Calculated properties

When the (310) surface of Nb4CoSi (P4/mcc) (no spin) is calculated with DFT (r2SCAN), the WF is 4.1 eV. When orthorhombic Rh6Mg5Sb(101) (#71) is calculated with DFT (r2SCAN), the WF is 4.0 eV.